Simulation summary

- LaPtP (P6₃/mmc): r²SCAN mean imaginary dielectric constant ε₂ due to interband transitions at wavelengths of 800 to 2500 nm 16
- NaUICl4 (C2/m): r²SCAN+U E_above_hull 41 meV/atom, crystal density 3.30 g/cm³